First-principles data

- Langmuir–Hinshelwood step H₂* + F* → HF* + H* on the (111) surface of Ir precovered with 7.8 F per nm², A = 1.03 nm²: rev-vdW-DF2 (remark: this method missed its lab check on clean surfaces' barriers; an adsorbed state may be short-lived) barrier height from the separately adsorbed reactants 0.12 eV
- the reaction cyclo[C(CHCH2)CHCHCHCHCH]* + O* → cyclo[C(CHCH)CHCHCHCHCH]* + OH* on Ru(0001): rev-vdW-DF2 (remark: this method missed its lab check) barrier height from the separately adsorbed reactants 1.52 eV
- reaction cod* + O* → cyclo[CH2CH2CHCHCH2CHCHCH]* + OH* on Cu(111), cod: 1,5-cyclooctadiene: optB88-vdW//rev-vdW-DF2 (remark: the same calculation in rev-vdW-DF2 missed its lab check) barrier height from the separately adsorbed reactants 0.64 eV
- Langmuir–Hinshelwood step NH₃* + F* → NH₂* + HF* on the Si termination of RhSi(011) (structure type MnP, lattice constants b < a < c): rev-vdW-DF2 (remark: this method missed its lab check; the saddle is mainly another motion than the bond's breaking; the top lies below the separated reactants or products) barrier height from the separately adsorbed reactants 1.39 eV
- the reaction NH3* + F* → NH2* + HF* on Al-terminated θ-CuAl2(001): rev-vdW-DF2 (remark: this method missed its lab check) barrier height from the separately adsorbed reactants 1.63 eV
- reaction CH₃N(C)CHCN(CH)CH₃* + O* → CH₃N(C)CHCN(C)CH₃* + OH* on the Co(0001) surface: RPBE//rev-vdW-DF2 barrier height from the separately adsorbed reactants 1.19 eV
- the reaction CH2CH(CH2)O* + O* → CH2CH(CH)O* + OH* on Mo(111): RPBE//rev-vdW-DF2 barrier height from the separately adsorbed reactants 1.23 eV
- the reaction AlH(CH3)2* + TiF4* → AlH(CH3)2F* + TiF3* on Al-terminated Al3Ti(110): rev-vdW-DF2 (remark: this method missed its lab check) barrier height from the separately adsorbed reactants 0.87 eV